{"formula": "trigonal AsP", "sg": "P-3m1", "case": "at 2 gigapascals", "xc": "TM", "N(E) within ~0.2 eV of EF [states/eV per atom]": 0.161, "mean magnitude of the group velocity on the Fermi surface [10⁵ m/s]": 7.572}